First-principles data

TPSS run on Cu4NiZr (F-43m) finished: DOS near EF (about ±0.2 eV) = 0.413 states/eV per atom